When TiCuAl4 intermetallic (Amm2) is calculated with SevenNet-l3i5 (machine-learned potential), the bulk modulus is 99 GPa.
When CdS (hexagonal, P63mc) is measured, the bulk modulus is 61.4 GPa (single crystal, 293 K, Reuss value from single-crystal elastic constants). We ran PBEsol+D3(BJ) on zinc blende CdS and found that its bulk modulus is 68 GPa.
We ran PET-OMAD-S (machine-learned potential) on ScTaNb2Re2 intermetallic (Imm2) and found that its bulk modulus is 195 GPa.
We ran rVV10 on PbGeBr2I2 (P2/m) and found that its bulk modulus is 19 GPa.
When TaReS2Te2 (Imm2) is calculated with MACE-MPA-0 (machine-learned potential), the bulk modulus is 65 GPa.
When ordered GaAs0.75P0.25 (P-43m) is calculated with LDA, the bulk modulus is 77 GPa.
When indium silver oxide (InAg3O2) (R-3m) is calculated with PBE, the bulk modulus is 42 GPa.
We ran SevenNet-l3i5+D3(BJ) (machine-learned potential) on BiSbSeTe2 (R3m) and found that its bulk modulus is 35 GPa.
When ordered In0.5Al0.5As0.25P0.25Sb0.5 (Pm) is calculated with PET-MAD-S 1.6 (machine-learned potential), the bulk modulus is 55 GPa.
When MgO (periclase, Fm-3m) is measured, the bulk modulus is 159.9 GPa (single crystal, 298 K, isothermal, ultrasonic interferometry). We ran PET-OMat-S (machine-learned potential) on MgO (F-43m) and found that its bulk modulus is 113 GPa.
We ran r2SCAN on SnSeS (Imma) and found that its bulk modulus is 41 GPa.
We ran PET-MAD-S 1.6+D3(BJ) (machine-learned potential) on BiSb3S3Te3 (Cm) and found that its bulk modulus is 24 GPa.
When rubidium cadmium bromide (RbCdBr3) (Pm-3m) is calculated with PBEsol, the bulk modulus is 30 GPa.
When LaPt2GeSi (P4/nmm) is calculated with PET-MAD-S 1.6 (machine-learned potential), the bulk modulus is 118 GPa.
When NiAgCu2 intermetallic (P4mm) is calculated with PBEsol, the bulk modulus is 161 GPa.
When SnGeSi4 (P3m1) is calculated with PET-OMat-S (machine-learned potential), the bulk modulus is 69 GPa.
We ran PET-OMAD-S (machine-learned potential) on sodium yttrium indium sulfide (Na3YIn2S6) (C2/m) and found that its bulk modulus is 48 GPa.
When cobalt palladium platinum silicide (Co6PdPtSi8) (R3) is calculated with GFN1-xTB (tight binding), the bulk modulus is 157 GPa.
When BiSb5Ni6 (R32) is calculated with SevenNet-l3i5 (machine-learned potential), the bulk modulus is 106 GPa.
We ran MACE-MPA-0 (machine-learned potential) on SnSi2S5O (P1) and found that its bulk modulus is 29 GPa.
We ran PBEsol+D3 on Na3Cl2Br (P-6m2) and found that its bulk modulus is 25 GPa.
When barium strontium bismuth antimonide (BaSrBi5Sb) (P4/mmm) is calculated with MACE-MPA-0 (machine-learned potential), the bulk modulus is 43 GPa.
We ran SevenNet-l3i5 (machine-learned potential) on Sr3CaAl6O13 (R3m) and found that its bulk modulus is 85 GPa.
We ran MACE-MPA-0 (machine-learned potential) on potassium lithium tantalum oxide (KLi4TaO5) (P-1) and found that its bulk modulus is 62 GPa.
We ran PBEsol on Mg4AgAu3 (Im-3m) and found that its bulk modulus is 89 GPa.
We ran MACE-MPA-0+D3(BJ) (machine-learned potential) on Lu4S5O (C2) and found that its bulk modulus is 88 GPa.
We ran MEAM (force field) on FeCoNi2 intermetallic (Pmm2) and found that its bulk modulus is 197 GPa.
We ran PET-OMAD-S+D3(BJ) (machine-learned potential) on SnGeSe4 (C2/m) and found that its bulk modulus is 48 GPa.
Experiment gives ZrGeO4 (I41/a) a bulk modulus of 238 GPa. When ZrGeO4 (P21/c) is calculated with rigid-ion Morse (force field), the bulk modulus is 290 GPa.
When ordered K0.5Na0.5H (P4/mmm) is calculated with PBEsol+D3, the bulk modulus is 18 GPa.
In the lab, Li2O (Fm-3m) shows a bulk modulus of 90 GPa (anti-fluorite). When antifluorite Li2O is calculated with PBEsol, the bulk modulus is 85 GPa.
When MoSiC2 (P63mc) is calculated with PBE, the bulk modulus is 211 GPa.